Computed values

CuSe4Tl2V (#5) by r²SCAN => r2SCAN electronic dielectric constant 9.00
Hf4LiO39ScZr15 (011) surface (#1) by r²SCAN (remark: may be polar) => surface energy per unit area 1.34 J m⁻²
Ca9Sb2Te6 (#162) by r²SCAN+rVV10 => G 21 GPa, Young's modulus (Y) 52 GPa
Al2Sb2Se3Sr4 (#166) by r²SCAN => G 30 GPa, Young's modulus (Y) 74 GPa
BeGe3TeTi2 (#129) by r²SCAN => magnetic moment 0.00 μ_B/atom
Au2BaO4 (#88) by HSE06 => calculated energy band gap 3.10 eV
EuLu6Mo12O48Zr (#1) by HSE06 => calculated lowest direct bandgap 0.85 eV
F2O2W (#63) by r²SCAN+rVV10 => volume per atom 12.4 Å³ per atom